thermal ALD of NbSi2 on Si-terminated NbSi2(10-12) from NbH3Cp2, then SiHCl3, then H2, doses: 10 Pa for 2 s then 100 Pa for 10 s then 100 Pa for 10 s, with 5 s purges | a mean-field microkinetic model on r2SCAN+rVV10//rev-vdW-DF2 (worse than guessing on published processes) (remark: this model missed its lab check; the model has no sink for the precursor's carbon, so any that stays limits growth; saturation is unsure, as dense layers rebuild the surface; no growth of NbSi2, with solid NbC favoured; that may be false, as this functional puts deposition too far uphill; not yet steady) | net Nb growth per cycle at 400 °C: -0.061 atoms/nm² | net Si growth per cycle at 400 °C: -0.12 atoms/nm²